Computed values

wurtzite AlN (P63mc), Li on Al's site next to Si on Al's site, charge 0, spin 1/2, about C1 symmetry, nucleus: N with 4 Al at 1.89 to 1.91 Å, 2.89 Å from the atom with the most spin by DFT-HSE06 -> nitrogen-14 hyperfine interaction tensor eigenvalue closest to zero 0.98 MHz, principal component of A(¹⁴N) with the second-largest magnitude 1.02 MHz, ¹⁴N hyperfine A-tensor eigenvalue with the largest absolute value 8.31 MHz, core polarisation term of the ¹⁴N isotropic HFCC -2.26 MHz
GaN, F replacing N adjacent to Li replacing Ga (F_N–Li_Ga), charge +1, spin 1/2, about Cs symmetry, nucleus: N with 3 Ga at 1.94 to 1.95 Å and 1 Li at 2.37 Å, with the most spin by DFT-HSE06 -> nitrogen-14 hyperfine interaction tensor eigenvalue closest to zero -8.29 MHz, principal component of A(¹⁴N) with the second-largest magnitude -8.30 MHz, ¹⁴N hyperfine A-tensor eigenvalue with the largest absolute value 99.1 MHz, core polarisation term of the ¹⁴N isotropic HFCC -36.2 MHz